Simulation summary

According to PBEsol, MoFeNi14 [P4/mmm] has a lattice parameter a of 4.960 Å and a lattice constant c of 6.968 Å.